Calculated properties

the short-circuited Ru(0001)/Pca2_1-Hf₀.₅Zr₀.₅O₂(111)/Ru(0001) heterostructure (6 cation planes thick, ordered alloy, hcp Ru strained to fit the film, abrupt single-domain model, polarization counted from cubic fluorite, with Zn in place of all the outermost cations and 1 O removed for each outermost cation at its top interface, polarized toward the top interface, at the interface that the polarization points away from) was studied in r2SCAN+rVV10 (remark: not checked against measurements), where its number of contacts per unit area between film O and electrode Ru atoms equals 11.0 per nm², its shortest O(film)–Ru(electrode) distance equals 1.97 Å, its mean contact distance d(O_film–Ru_electrode) equals 2.18 Å, its number of contacts per unit area between film Hf and electrode Ru atoms equals 15.5 per nm², its shortest Hf(film)–Ru(electrode) distance equals 2.99 Å and its mean contact distance d(Hf_film–Ru_electrode) equals 3.43 Å. the addition channel of the gas-phase OsO₄ + BCl₃ reaction leading to OsO₃(BCl₂O)Cl was studied in ωB97X-D3(BJ), where its S(TS) − ΣS(isolated starting reactants) at 298 K and 1 bar for step 1 of 2 on the singlet path equals -147.2 J/(mol K) and its ZPE(TS) − ΣZPE(separated reactants) for step 1 of 2 on the singlet path equals 1.0 kJ/mol. Ca on Hf's site next to interstitial H in monoclinic HfO2 (space group P21/c) (net spin 0 μB at charge +1 and 1 μB at charge 0, in a metastable form at charge 0) was studied in HISS (remark: one charge is never the lowest (negative U); the host also self-traps holes; such values missed their lab check), where its vertical photoionization energy for hole emission from charge state +1 equals 6.42 eV. Within DD-r2SCAN, Ti on Ga's site in zinc-blende GaSb (space group F-43m) (in its lowest form at each charge) (remark: not checked against measurements) is found to have a lowest principal value of the force dipole tensor at defect charge q = 0 (positive when it dilates the crystal) of 2.3 eV, a second-largest principal component of the elastic dipole tensor for charge state 0 (positive if the defect expands the lattice) of 2.3 eV and an elastic dipole tensor, max. principal value (q = 0, > 0 for expansion) of 3.8 eV. The reaction Te-O + H2O → Te-OH + H-O of one molecule with one Te-O bond in TeO₂ glass (mean over 3 typical bonds) was studied in r2SCAN+rVV10 (remark: barely checked against measurements; a learned potential made the glass; probably about 0.2 eV too low, to judge by coupled cluster on molecules; many such bonds gave no path; at some sites the attacked bond doesn't fully break), where its reaction barrier measured from the free molecule and the empty glass equals 1.06 eV and its E_TS − E(lowest state of the molecule beside the bond) equals 1.26 eV. Within r²SCAN, tellurium on the oxygen site (Te(O)) in sapphire (aluminium oxide) (net spin 1 μB at charge +3 and 0 μB at charge +2, in a metastable form at charge +2) (remark: one charge is never the lowest (negative U); such values missed their lab check) is found to have a 0 K emission peak width (FWHM) for capture of a CBM electron by the +3 charge state of 0.66 eV and an emission linewidth at 0 K for hole capture by the +2 charge state of 0.63 eV. The band of the N-H stretch of weakly hydrogen-bonded NH bonded to Hf and Si (one mode per cell) at the reacting site after the step N-H* + Hf(NMe2)4 → N-Hf(NMe2)3* + HNMe2 on β-phase Si₃N₄ (101̄0) surface with areal densities of 4.5 NH₂/nm² and 4.5 NH/nm² (1.3 nm² cell) was studied in r2SCAN+rVV10 (remark: such values missed their lab check in r2SCAN+rVV10; the product may have lower forms), where its harmonic wavenumber equals 3504 cm-1 and its harmonic wavenumber ν̃ of the deuterated analogue (D instead of H) equals 2557 cm-1. Within ωB97M-V/SMD//B3LYP-D4, Ti–N bond scission in Ti(OH)₃-NH₂ (oxidized Ti nitride surface cluster) by aqueous H₂O₂ with retention of the O–O bond (3 further explicit waters, etchant at 1 mol/L, a path on which the metal first binds the new group) (remark: this method missed its lab check; includes the metal's uptake of water; the metal may hold too few waters) is found to have an electronic energy of TS2 (2 H transfers) relative to the separated reactants of -31.7 kJ/mol and a relative electronic energy of TS3 (H transfer, separated reactants set to zero) of -72.7 kJ/mol. Within transition-state theory with Eckart tunneling on ωB97M-V//ωB97X-D3(BJ), the reaction CpNi(NO)(g) + CH₃OH(g) → Ni(CH₃O)(NO)(g) + C5H6(g) (remark: this method missed its lab check on rates; spin-contaminated) is found to have a log10(k_∞/cm³ molecule⁻¹ s⁻¹) at 100 °C of -28.5, a log10(k_∞/cm³ molecule⁻¹ s⁻¹) at 200 °C of -25.2, a log10(k_∞/cm³ molecule⁻¹ s⁻¹) at 300 °C of -23.1 and a log10(k_∞/cm³ molecule⁻¹ s⁻¹) at 400 °C of -21.5. Within RPBE on r2SCAN geometries, Naᵢ diffusion in rhodium silicide (RhSi) (space group No. 62) (axes b < a < c) (remark: not checked against measurements) is found to have an activation energy for migration in the [010] direction of 1.11 eV, a barrier to migration parallel to the (100) plane of 1.32 eV, a 3D migration barrier of 1.36 eV, a formation energy of the highest transition state for Na migration, referenced to bulk Na of 5.50 eV, an energy cost of the true interstitial over the most stable form, where it replaces a host atom on its site of 0.19 eV and an E_m for the direct interstitial mechanism, solute never residing on a host site of 1.13 eV. Within r2SCAN with HSE06 band edges, zirconium on the lanthanum site (Zr(La)) in rhombohedral lanthanum aluminum oxide (remark: a charge may not be stable; this method missed its lab check) is found to have a lowest stable charge state of -1 e. An ordered monolayer of the phosphonic acid C10H6F17O3P (R-PO(OH)2 → RPO3H* + H*, R = 1H,1H,2H,2H-perfluorodecyl, H* on a surface anion) on clean (001) surface of monoclinic ZrO₂ (3.73 molecules per nm², 1 per cell) was studied in rev-vdW-DF2, where its gauche defect count of the molecular tails equals 0 per cell, its number of adsorbate–surface bonds averaged over the molecules equals 3 per molecule and its average adsorbate–substrate bond length d(O–Zr) equals 2.33 Å. Within binary-encounter-Bethe (BEB) theory on G0W0 levels//ωB97X-D3(BJ), gaseous As(O)H2 (name: dihydridooxoarsenic) (remark: not checked against measurements) is found to have a σ_ion (total, electron impact, 100 eV) of 5.99 Å², a σ_ion (total, electron impact, 200 eV) of 4.74 Å², a σ_ion (total, electron impact, 500 eV) of 2.78 Å² and a σ_ion (total, electron impact, 1000 eV) of 1.68 Å². Within r²SCAN, tungsten (W) (space group No. 223) (A15 structure, in shear on (011) along [100], other stresses relaxed) is found to have an effective elastic constant of the slowest sound wave at shear strain γ = 24.5% of 11.9 GPa. Within PBEsol ΔSCF on r2SCAN+rVV10 geometries, an F atom (in C4F5; bonded to C; F-C 1.31 Å; one of 4 alike) of reacted hexafluorobutadiene (split into C4F5 (on Si) and F (on Si)) on dimerized Si(100) (2×1) with a monolayer of H, one on each dimer atom (coverage 0.85 per nm²) (remark: not checked against measurements; other products may be lower) is found to have a core-level F 1s binding-energy shift relative to F bonded to C in gaseous C₄F₆, F-C 1.31 Å of -1.92 eV. Within ωB97M-V//ωB97X-D3(BJ), gaseous YCp(SiH3) (name: (cyclopentadienyl)(silyl)yttrium) (remark: not checked against measurements) is found to have an EA_ad of 0.93 eV.